Calculated properties

[HSE06] alpha-Al2O3 in R-3c, C on Al's site next to Ca on Al's site, charge -3, spin 1/2, about C1 symmetry, nucleus: Al with 6 O at 1.81 to 2.04 Å, 2.78 Å from the atom with the most spin (remark: the isotropic part lacks core polarization): smallest-magnitude principal value of the ²⁷Al hyperfine tensor = 36.9 MHz, principal ²⁷Al hyperfine coupling of second-largest magnitude = 37.5 MHz, principal ²⁷Al hyperfine coupling of largest magnitude = 45.9 MHz